Calculated properties

| compound | symmetry | system | functional | remark | calculated smallest direct gap [eV] |
|---|---|---|---|---|---|
| Rb2AsOF5 | I4mm | - | HISS | - | 6.521 |
| LaYO3 | R32 | - | HSE06 | - | 5.725 |
| In5P4Sb | I-4 | - | LDA | doubtful: the gap is so narrow that the bands may be crossed or inverted | 0.140 |
| Hf2La2O7 | C2/m | - | RS-DDH | - | 6.678 |
| Zn4Mg2S3Se3 | P2/m | - | EV93 | - | 0.562 |
| NaHSe | Ama2 | - | HSE06 | - | 3.744 |
| F | Fmmm | at 2 GPa | HSE06+D3 | doubtful: two programs disagree under rVV10 | 5.627 |
| Na3Ag2H5 | C2/m | on the lattice of K2Na3H5 | BEEF-vdW | - | 1.440 |